antipolar orthorhombic (Pbca) ZrO2 doped with 6.25 cat.% Gd, charge-compensated by oxygen vacancies on 1.56% of the O sites, clamped to the polar phase's (111) plane at +2% biaxial strain, in its own lowest orientation, one quasi-random Zr30Gd2O63 cell / DFT (PBEsol) (remark: not checked against measurements; 4f levels left out) / calculated energy gap (counting any defect levels) 3.57 eV
bare (110) face of RuAl, surface Ru atom (bonded to 6 Al and 4 Ru, and to Al of the adsorbate; level with the adsorbate-free surface's top heavy atom) beside reacted AlMe2(OiPr) (split into C4H10AlO (on Al and Ru) and CH3 (on Ru)), coverage 1.00 per nm² / RPBE ΔSCF on r²SCAN+rVV10 geometries (remark: its lab check passed, but had no case like this; its calibration, in a metal, may not carry over; other products may be lower) / EB(Ru 3d5/2) (EF = 0, calibrated to one experimental line) 278.59 eV
wurtzite GaN co-doped with Ca (12.5% of cation sites) and Zr (12.5% of cation sites), stress-free, one quasi-random Ga36Ca6Zr6N48 cell, uniform polarization reversal through the layered hexagonal structure / r²SCAN+rVV10 (remark: not checked against measurements) / energy barrier for polarization reversal 277.0 meV per formula unit / energy offset of the reversed-polarization state from the starting state, without dopant migration -2.6 meV per formula unit / Psp (half the switching charge along c) 117.6 μC/cm²
a-InGaZnO (In:Ga:Zn = 4:1:1), In atom (bonded to 5 O; to 6 O without the defect; 2.83 Å from the defect) at an O vacancy holding one H (charge +1; as H on metal; the missing O was bonded to 3 In and 1 Ga; nearest metals In at 2.2 Å, In at 2.3 Å, Zn at 2.8 Å, In at 2.8 Å and Ga at 3.3 Å) / HSE06 on r²SCAN geometries (remark: such values missed their lab check, which had only other elements; a learned potential made the glass) / ¹¹⁵In quadrupole coupling C_Q (eQV_zz/h) 145 MHz
H-terminated Ge(100)-(2×1), one H per surface dimer atom, reaction PH3 → PH2* + H*, 1.28 nm² cell, gas at 10 Pa / transition-state theory on rev-vdW-DF2//r²SCAN+rVV10 (remark: this method missed its lab check on sticking probabilities; the product can fall back, so it assumes a further step that takes 1 s) / log10 of the net rate per site in s⁻¹ at 150 °C, ignoring competing reactions -11.3 / log10 of the net rate per site in s⁻¹ at 250 °C, ignoring competing reactions -10.9 / log10 of the net rate per site in s⁻¹ at 350 °C, ignoring competing reactions -11.0 / log10 of the net rate per site in s⁻¹ at 450 °C, ignoring competing reactions -11.0
amorphous TiO2 with 4.1 OH per nm², reaction [C6H6N]* + TiCl4 → Cl* + [C6H6N]TiCl3 at a full inhibitor layer of aniline (bound by aniline + OH* → C6H6N* + H2O; 2.7 per nm²), less one molecule per cell,, 1.46 nm² cell / rev-vdW-DF2//r²SCAN+rVV10 (remark: not checked against measurements; from a constrained structure, not a true saddle; one patch of a glass that a learned potential made; the products lie above the transition state) / transition-state energy relative to the separated reactants -0.56 eV
monoclinic HfO2 in P21/c, N on O's site next to N on O's site, charge +4, at a 3-fold site of O, C1 symmetry, local vibrational mode: the only one, mainly a stretch of N-N / r2SCAN meta-GGA (remark: its lab check passed, but had no case like this) / Δω_harm (¹⁴N → ¹⁵N at both defect N sites) -75.5 cm⁻¹
a-InGaZnO (In:Ga:Zn = 2:1:1), Ga atom (bonded to 5 O; to 4 O without the defect; 2.38 Å from the defect) at interstitial H (charge +1; as a hydroxyl; nearest metals Ga at 2.4 Å, In at 2.7 Å, In at 2.8 Å, Ga at 2.9 Å and Zn at 3.0 Å) / r2SCAN meta-GGA (remark: not checked against measurements; a learned potential made the glass; without the cell's charged background, about 0.2 eV higher per unit of positive charge; with the core hole its sign may differ) / ΔEB(Ga 1s, initial state) with respect to the pristine-film Ga average 0.53 eV / ΔEB(Ga 1s, initial state) with respect to the same site in the defect-free cell 0.30 eV
the reaction Si3H8* → SiH3SiH2SiH2* + H* on Mo/Si-terminated tetragonal MoSi2(110) / r²SCAN+rVV10//rev-vdW-DF2 (remark: not checked against measurements; an adsorbate has partly split; a bond is so stretched that an adsorbate may be little more than its pieces) / ΔE of reaction with adsorbates at infinite separation -0.17 eV
the gas-phase dissociative ionization e⁻ + SnF2(NH2)2 → SnF(NH2)2⁺ + F + 2 e⁻ / r²SCAN-D4//ωB97X-D3(BJ) (remark: not checked against measurements) / thermodynamic energy threshold E_thr at 0 K 12.46 eV
reaction Mo((CH3)3CNH)N* → MoN* + (CH3)3CNH* on Mo/N-terminated β-Mo2N(001) / r²SCAN+rVV10//rev-vdW-DF2 (remark: this method puts whole depositions too far uphill) / ΔE of reaction with adsorbates at infinite separation 0.68 eV
bare Ru(0001), surface Ru atom (bonded to 9 Ru, and to Cl of the adsorbate; level with the adsorbate-free surface's top heavy atom; one of 9 alike) beside the adsorbed product of the step MoCl5 → MoCl4* + Cl*, coverage 0.99 per nm² / RPBE ΔSCF on r²SCAN+rVV10 geometries (remark: its lab check passed, but had no case like this; the product may have lower forms) / EB(Ru 3d5/2) (EF = 0, calibrated to one experimental line) 279.74 eV / XPS chemical shift of Ru 3d5/2 from the substrate component -0.26 eV
adsorbate-free CoSi2(111) cut to expose an intact Si-Co-Si sandwich layer, C atom (bonded to 3 H and N; one of 8 alike) of intact adsorbed Hf(NMe2)4, coverage 0.91 per nm² / RPBE ΔSCF on r²SCAN+rVV10 geometries (remark: its lab check passed, but had no case like this) / EB(C 1s) (EF = 0, calibrated to one experimental line) 285.42 eV
formation of CH3N(CH3)SiH2SiHF2 from SiH3N(CH3)2 and SiF2 via gas-phase insertion / ωB97M-V//ωB97X-D3(BJ) (remark: this method missed its lab check on activation energies) / H(TS) − H(separated reactants) at 298 K on the singlet (S = 0) surface 76.0 kJ mol⁻¹
Na substituting for Ru in amorphous Ru50Ta50, mean over sites / RPBE on r²SCAN geometries (remark: not checked against measurements; a learned potential made the glass; only 2 sites gave a value) / substitution energy relative to bulk Na and bulk Ru 3.25 eV
AlN(0001), with NH2 on three in four of the top Al atoms and NH3 on the rest, carrying the product of N-H* + RuO4 → N-RuO3(OH)*, reaction RuO3(OH)* + H2 → (RuO3(OH)·H2)* (with its H-H bond parted), 1.00 nm² cell, gas at 10 Pa / transition-state theory on r²SCAN+rVV10 (remark: not checked against measurements; a higher saddle may lie on the way; a structure isn't fully relaxed; the polar slab has an unscreened field; the reference surface relaxed to a lower form; the surface rearranged as it relaxed) / log kb (base 10, backward reaction, s⁻¹) at 250 °C -13.6